Calculated properties

crystal & system & functional & remark & result \\
\hline
amorphous Si$_3$N$_4$ slab bearing 4.3 NH$_2$ and 4.3 NH per square nanometer of surface & etch step (*N)2SiF2 + HF(g) + H2O(g) → (*N)SiF3 + *NH + H2O(g) (HF breaking the Si-N back bond, with H2O as the proton's relay; once the site has reacted with 1 HF), at the Si atom initially bonded to two F (1.59, 1.61 Å) and two N (1.73, 1.75 Å), 1.73 Å bond cleaved, 1.16 nm² surface cell & HSE06-D3(BJ)//r2SCAN+rVV10 with a ωB97M-V cluster correction & r2SCAN+rVV10 missed its lab check on barriers; a proton is already shared or passed in the adsorbed state; its edge-sharing tetrahedra may be unusually reactive; one patch of a glass that a learned potential made; one site of one small amorphous model; the surface is metastable, as it has a lower form & activation barrier (from the adsorbed state) 1.47 eV \\
α-cristobalite SiO2(101) with 4.9 single silanols per nm² & reaction O-SiH3* + HCOOH → O-SiH2(O2CH)* + H2 (co-reactant's ligand exchange; following O-H* + SiH3(NiPr2) → O-SiH3* + HNiPr2; the grafted Si is bonded to one O of the surface), 1.63 nm² cell & HSE06-D3(BJ)//r2SCAN+rVV10 with a ωB97M-V cluster correction & r2SCAN+rVV10 missed its lab check on barriers & activation barrier (from the adsorbed state) 1.47 eV; transition-state energy (relative to the separated reactants) 0.72 eV; reverse barrier (from the adsorbed products) 1.63 eV \\